Simulation summary

C1 Ge9 (#160), Si_Ge (site 8 of 9), 1 of 36 replaced | DFT-r2SCAN | lattice constant a: 3.879 Å | lattice constant c: 47.48 Å | mean distance from the doped site to its nearest neighbour: 1.886 Å | change in volume per atom: -0.445 %
Be2 Cu1 Ga1 Te4 (#121), Zn_Ga, 1 of 4 replaced | PET-MAD-S 1.6 (machine-learned potential) | substitution energy: -0.05 eV